Simulation summary

r²SCAN+SOC + Boltzmann transport with a constant mean free path predicts that Ni2NbSn (Fm-3m) (r2SCAN structure) (remark: not checked against measurements; the lattice has imaginary phonons at 295 K in one or more functionals) has a transverse orbital magnetoresistance Δρ/ρ (averaged over three axes, with field times mean free path at 100 T nm) of 0.27 %, a transverse orbital magnetoresistance Δρ/ρ (averaged over three axes, with field times mean free path at 1000 T nm) of 10 %, a longitudinal orbital magnetoresistance Δρ/ρ (averaged over three axes, with field times mean free path at 100 T nm) of 0.25 % and a longitudinal orbital magnetoresistance Δρ/ρ (averaged over three axes, with field times mean free path at 1000 T nm) of 10 %.